First-principles data

Q: What does r2SCAN + SOC give for AuIrSe$_{2}$ (R$\bar{3}$m) (remark: The undoped crystal's own electrons and holes change the coefficient by 10 μV/K or more up to 10¹⁸ per cm³ at 600 K and up to 10¹⁹ at 900 K, and the second set's often at heavier doping and lower temperature too. Those values, of which some even have their sign reversed, hang on the gap, and on giving electrons and holes the same relaxation time. r2SCAN usually makes a gap too narrow. HSE06 gives these bands a gap of 1.40 eV)?
A: The undoped conductivity over relaxation time (600 K) is 0.010 ×10¹⁸ per Ω m s and the undoped conductivity over relaxation time (900 K) is 0.21 ×10¹⁸ per Ω m s.